Simulation summary

With r2SCAN+U, we obtain for GeVO₄ in #109 an in-plane (ab) hole effective mass of 6.3 m0 and a mh* (∥ c) of 6.5 m0.

As measured, GeO2 (rutile, P42/mnm) has a bulk modulus of 258 GPa (K' fixed at 7). With r²SCAN, we obtain for GeO₂ in #119 a pressure derivative of the band gap of 34.2 meV/GPa, a calculated volumetric deformation potential of the energy gap of -0.92 eV, a calculated dE_g^dir/d ln V of -0.92 eV and a B of 27.0 GPa.